With SCAN, we obtain for a nanosheet of GaS (bilayer, parallel stacking, S over S) a theoretical direct band gap of 2.918 eV.